Calculated properties

r2SCAN run on tetragonal Zr₄FeAu in P4/mcc finished: states at Fermi level with spin-orbit coupling = 0.66 per eV per atom
r2SCAN run on monoclinic Hf₄Rh₅Ir in C2/m finished: states at Fermi level with spin-orbit coupling = 0.36 per eV per atom, cohesive energy with spin-orbit coupling = 6.63 eV/atom
r2SCAN+rVV10 run on tetragonal Fr₃Cu₂Br₇ in I4/mmm finished: states at Fermi level with spin-orbit coupling = 0.25 per eV per atom
r2SCAN run on tetragonal WAlSi in I4mm finished: states at Fermi level with spin-orbit coupling = 0.44 per eV per atom, cohesive energy with spin-orbit coupling = 5.45 eV/atom
r2SCAN run on tetragonal VWPd₄ in P4/mmm finished: states at Fermi level with spin-orbit coupling = 0.62 per eV per atom
r2SCAN run on tetragonal ScSn₂ in I4₁/amd finished: states at Fermi level with spin-orbit coupling = 0.48 per eV per atom
r2SCAN run on monoclinic Ag₅TeO₆ in C2/m finished: states at Fermi level with spin-orbit coupling = 0.21 per eV per atom
r2SCAN run on NiPt2Sn4 in R-3m finished: states at Fermi level with spin-orbit coupling = 0.33 per eV per atom
r2SCAN run on LaRuSn2 in Cmcm finished: states at Fermi level with spin-orbit coupling = 0.75 per eV per atom
r2SCAN run on orthorhombic MnCu₆Au₅ in Immm finished: states at Fermi level with spin-orbit coupling = 0.33 per eV per atom
r2SCAN+rVV10 run on hexagonal La₃Y₂Bi₃ in P6₃/mcm finished: states at Fermi level with spin-orbit coupling = 0.71 per eV per atom
r2SCAN run on Mg2In8Sn in P4/mmm finished: states at Fermi level with spin-orbit coupling = 0.42 per eV per atom
r2SCAN run on La3IrAl3Ge2 in P-62m finished: states at Fermi level with spin-orbit coupling = 0.27 per eV per atom
r2SCAN run on hexagonal MgAuIn in P6̄2m finished: states at Fermi level with spin-orbit coupling = 0.29 per eV per atom
r2SCAN+rVV10 run on orthorhombic ordered Hf₀.₇₅Zr₀.₂₅Bi in Pmmn finished: states at Fermi level with spin-orbit coupling = 0.57 per eV per atom
r2SCAN run on rhombohedral Bi₆O₈F in R3̄ finished: states at Fermi level with spin-orbit coupling = 0.36 per eV per atom
r2SCAN run on ZrTa5Nb6 in Immm finished: states at Fermi level with spin-orbit coupling = 1.44 per eV per atom, cohesive energy with spin-orbit coupling = 6.74 eV/atom
r2SCAN run on tetragonal Ba₂LaAu in P4mm finished: states at Fermi level with spin-orbit coupling = 0.86 per eV per atom
r2SCAN run on tetragonal Mg₂GaSn in P4/mmm finished: states at Fermi level with spin-orbit coupling = 0.35 per eV per atom
r2SCAN run on hexagonal Pd₂HfAl in P6₃/mmc finished: states at Fermi level with spin-orbit coupling = 0.57 per eV per atom
r2SCAN run on BaMgIn2Sn in Imm2 finished: states at Fermi level with spin-orbit coupling = 0.25 per eV per atom
r2SCAN run on tetragonal La₂Pt₄Sn₃Sb in P4̄m2 finished: states at Fermi level with spin-orbit coupling = 0.52 per eV per atom
r2SCAN run on rhombohedral PbAl₃(BO₃)₄ in R32 finished: states at Fermi level with spin-orbit coupling = 0.11 per eV per atom
r2SCAN+rVV10 run on tetragonal GaGe₂Sb in I4̄2d finished: states at Fermi level with spin-orbit coupling = 0.002 per eV per atom